* CuAu-type In₀.₅Ga₀.₅As, As antisite on the In site (As_{In}), atomically ordered alloy, global-minimum geometry for each charge state q: DFT-HSE06 (remark: not checked against measurements) lowest principal value of the defect elastic dipole, q = +2, Fermi energy at the valence-band maximum (expansion positive) -5.5 eV, middle of the three eigenvalues of the elastic dipole P, charge state q = +2, Fermi level pinned at the VBM, P > 0 for expansion 1.2 eV, largest eigenvalue of the defect force-dipole tensor at charge +2, with the Fermi level at the valence band edge (positive when the defect expands the lattice) 1.2 eV
* a-In–Ga–Zn–O with cation ratio In:Ga:Zn = 2:1:1, In atom (bonded to 5 O and 1 H; to 5 O without the defect; 2.24 Å from the defect) at an O vacancy holding one H (charge -1; as H on metal; the missing O was bonded to 3 In and 1 Zn; nearest metals Zn at 1.9 Å, In at 2.2 Å, In at 2.2 Å, In at 2.8 Å and Zn at 3.5 Å): DFT-r2SCAN (remark: not checked against measurements; a learned potential made the glass; it may ionize in a larger cell; metals trap two of the electrons, and in HSE06 such forms are almost never as stable as charge +1; without the cell's charged background, about 0.2 eV higher per unit of positive charge; with the core hole its sign may differ) initial-state In 1s binding energy relative to the average for indium in the defect-free film -0.04 eV, ΔE_B(In 1s, initial state) with respect to the same site in the defect-free cell -0.14 eV
* metal-ferroelectric-metal stack of (001)-oriented P4mm KNbO₃ and V(001) electrodes at zero bias, t_FE = 17 cation layers, NbO₂-terminated, BCC V strained to the ferroelectric's lattice, sharp interfaces, single domain: r²SCAN+rVV10 (remark: not checked against measurements) lower principal value of the electrode's lattice-mismatch strain when fitted to the film (positive if stretched) -5.8 %, highest eigenvalue of the in-plane strain tensor of the electrode matched to the film (tension positive) -5.8 %
* a-In–Ga–Zn–O with cation ratio In:Ga:Zn = 10:1:1, Zn atom (neighbours O at 2.05, 2.11, 2.12, 2.17 and 2.23 Å; H at 1.82 Å; nearest metal In at 2.89 Å; 1.82 Å from the defect) at interstitial H (charge -1; as H on metal; nearest metals Zn at 1.8 Å, In at 2.0 Å, In at 2.1 Å, Zn at 3.2 Å and In at 3.3 Å): LAK ΔSCF on r²SCAN geometries (remark: not checked against measurements; a learned potential made the glass; usually not the lowest form at this charge; without the cell's charged background, about 0.2 eV higher per unit of positive charge) core-electron binding energy shift ΔCEBE of Zn 2p from the Zn mean in the defect-free film 0.02 eV
* bare copper(110), reaction HfCl4 → HfCl3* + Cl*, supercell area of 1.08 nm²: RPBE//r²SCAN+rVV10 (remark: not checked against measurements) reaction energy to the adsorbed products relative to the separated reactants (annealed surface) 0.15 eV
* cyclic adsorbate cyclo[CH(O)CHCHCHCH] on a Rh(211) slab: rev-vdW-DF2 (remark: this method missed its lab check) ΔE_form with H₂O, CH₄ and H₂ gases as the energy reference 4.48 eV
* chlorine-terminated Si(001)-2×1 surface, reaction Sn (second layer) + Si (top layer) → Sn (top layer) + Si (second layer) (direct exchange between the top two layers; the two bonded atoms swap places directly, with no adatom or vacancy to help), surface supercell of 2.36 nm²: r²SCAN+rVV10 (remark: not checked against measurements) reaction energy 0.00 eV
* extra Ru atom in fluorosilicate glass (SiOF) with 7% F, charge state +2, averaged over the lowest-energy site in each cell: DFT-r2SCAN (remark: this method missed its lab check; the glass is a bond-switching model) shortest interatomic distance from Ru 2.20 angstrom